Calculated properties

Q: What does HSE06 give for ZnHgAs2P2 [C2] (ordered C2 structure with 83% unlike-atom pairs) (remark: doubtful: it includes the strain energy of another functional's geometry)?
A: The energy difference ΔE with respect to the C2 arrangement having 67% dissimilar-atom pairs is 17.23 meV atom⁻¹.

Q: What does r2SCAN give for Mg2SiGeP2As2 [P1] (ordered P1 structure with 50% unlike-atom pairs)?
A: The energy difference ΔE with respect to the C2 arrangement having 67% dissimilar-atom pairs is 2.798 meV atom⁻¹.